First-principles data

Compound & Space group & Case & Functional & Remark & Result \\
\hline
c-silicon & - & Fe interstitial adjacent to a H interstitial, overall spin moment 3 μB when the defect charge is +2, 2 μB when it is +1, metastable arrangement when it is +2 & r2SCAN & one charge would lose its carrier to a band; from an extrapolated curve; such values missed their lab check & E_rel (q = +2, from the q = +1 geometry) 0.06 eV; Huang–Rhys factor in charge state +2, starting from the geometry of charge state +1 3.3 \\
alpha-quartz SiO2 & P3221 & Se on O's site, net spin 2 μB at charge +2 and 1 μB at charge +1, in a metastable form at charge +1 & DD-r²SCAN & the spin is unsure; such values missed their lab check & E_rel (q = +2, from the q = +1 geometry) 1.08 eV; Huang–Rhys factor in charge state +2, starting from the geometry of charge state +1 31; ħω_eff, charge state q = +2, along the +2/+1 configuration coordinate 27 meV; E_rel (q = +1, from the q = +2 geometry) 1.12 eV; Huang–Rhys factor in charge state +1, starting from the geometry of charge state +2 32; ħω_eff, charge state q = +1, along the +2/+1 configuration coordinate 27 meV \\
β-silicon nitride & - & H interstitial adjacent to an O interstitial, overall spin moment 1 μB when the defect charge is -2, 0 μB when it is -3, metastable arrangement when it is -3 & HISS & one charge is never the lowest (negative U); the pair isn't bound at some charges; such values missed their lab check & E_rel (q = -2, from the q = -3 geometry) 2.15 eV; Huang–Rhys factor in charge state -2, starting from the geometry of charge state -3 42; ħω_eff, charge state q = -2, along the -2/-3 configuration coordinate 48 meV; E_rel (q = -3, from the q = -2 geometry) 1.60 eV; Huang–Rhys factor in charge state -3, starting from the geometry of charge state -2 28; ħω_eff, charge state q = -3, along the -2/-3 configuration coordinate 52 meV \\
monoclinic HfO2 & P21/c & interstitial Mo, net spin 1 μB at charge -3 and 0 μB at charge -4 & HISS & one charge is never the lowest (negative U); such values missed their lab check & E_rel (q = -3, from the q = -4 geometry) 1.04 eV; Huang–Rhys factor in charge state -3, starting from the geometry of charge state -4 46; ħω_eff, charge state q = -3, along the -3/-4 configuration coordinate 18 meV; E_rel (q = -4, from the q = -3 geometry) 1.11 eV; Huang–Rhys factor in charge state -4, starting from the geometry of charge state -3 51; ħω_eff, charge state q = -4, along the -3/-4 configuration coordinate 18 meV \\
hexagonal gallium nitride & - & Ca substitutional on Ga adjacent to a N-site vacancy, total spin moment of 1 μB in the +1 charge state and 0 μB in the 0 charge state & r2SCAN & from an extrapolated curve; such values missed their lab check & E_rel (q = +1, from the q = 0 geometry) 0.72 eV; Huang–Rhys factor in charge state +1, starting from the geometry of charge state 0 31 \\
4H-SiC & P63mc & S on Si's site, on the quasi-cubic site of Si, net spin 0 μB at charge +2 and 1 μB at charge +1 & HSE06 & the same atoms are lower as another defect; from an extrapolated curve; such values missed their lab check & E_rel (q = +1, from the q = +2 geometry) 1.03 eV; Huang–Rhys factor in charge state +1, starting from the geometry of charge state +2 21 \\
IGZO & P2/m, monoclinic & Hf substitutional on In adjacent to an O-site vacancy, ordered cation arrangement, In site coordinated by 6 O (mean bond 2.19 Å), O site coordinated by 1 Ga + 3 In (mean bond 2.15 Å), magnetization 0 μB in the +3 charge state and 1 μB in the +2 charge state & HSE06 & one charge is never the lowest (negative U); the pair isn't bound at some charges; from an extrapolated curve; such values missed their lab check & E_rel (q = +2, from the q = +3 geometry) 0.78 eV; Huang–Rhys factor in charge state +2, starting from the geometry of charge state +3 33 \\
beta-gallium oxide & - & C interstitial, overall spin moment 0 μB when the defect charge is 0, 1 μB when it is -1, metastable arrangement when it is 0 & r2SCAN & a lower electronic state was found; such values missed their lab check & E_rel (q = 0, from the q = -1 geometry) 1.51 eV \\
sinoite (disilicon dinitride oxide) & - & O-site vacancy, total spin moment of 1 μB in the +1 charge state and 0 μB in the 0 charge state & r2SCAN & one charge is never the lowest (negative U); from an extrapolated curve; such values missed their lab check & E_rel (q = +1, from the q = 0 geometry) 1.05 eV; Huang–Rhys factor in charge state +1, starting from the geometry of charge state 0 27 \\
monoclinic ZrO2 & P21/c & Hg on Zr's site, net spin 0 μB at charge +2 and 1 μB at charge +1 & HISS & such values missed their lab check & E_rel (q = +2, from the q = +1 geometry) 1.16 eV; Huang–Rhys factor in charge state +2, starting from the geometry of charge state +1 30; ħω_eff, charge state q = +2, along the +2/+1 configuration coordinate 33 meV; E_rel (q = +1, from the q = +2 geometry) 1.31 eV; Huang–Rhys factor in charge state +1, starting from the geometry of charge state +2 40; ħω_eff, charge state q = +1, along the +2/+1 configuration coordinate 28 meV \\
zinc-blende Si0.5Ge0.5 & F-43m, cubic & vanadium interstitial, chemically ordered alloy, total spin moment of 2 μ_B in the +1 charge state and 1 μ_B in the 0 charge state, with the +1 state in a metastable geometry & r2SCAN & the spin is unsure; such values missed their lab check & E_rel (q = +1, from the q = 0 geometry) 0.08 eV; Huang–Rhys factor in charge state +1, starting from the geometry of charge state 0 4.8; ħω_eff, charge state q = +1, along the +1/0 configuration coordinate 17 meV; E_rel (q = 0, from the q = +1 geometry) 0.08 eV; Huang–Rhys factor in charge state 0, starting from the geometry of charge state +1 4.6; ħω_eff, charge state q = 0, along the +1/0 configuration coordinate 18 meV \\